At the DFT-PBEsol level, Al3B4N7 (R3m, rhombohedral) shows a transverse elastic wave velocity in the polycrystal of 6.920 km/s and an elastic Debye temperature θ_D of 1151 K.